First-principles data

Compound; Symmetry; System; Theory; Remark; Lowest zone-center optical phonon frequency (negative if imaginary) [1/cm]
Li4AgNI2; No. 71; -; rev-vdW-DF2; -; 53.08
AsTe; No. 139; -; HSEsol; -; 21.95
AgCoP; No. 216; constrained to the RhCoP lattice; MACE-MPA-0 (machine-learned potential); -; 234.3
YPtAs; No. 187; -; vdW-DF2; -; -60.45
Pd3Zn; No. 221; (001) plane strained biaxially by +0.75%; HSE06 hybrid DFT; -; 127.3
Ba2RuInO6; No. 225; (111) biaxial strain, ε∥ = +1.5%, ε⊥ = 0; r2SCAN meta-GGA; not the ground state; 59.75
ordered Cd0.8Mg0.2Se; No. 166; -; DFT (PBEsol); -; -35.81
C40 WSi2; -; uniaxial ε_[11-20] = +1.6%, ε⊥ = 0; PET-MAD-S 1.6 (machine-learned potential); -; 144.7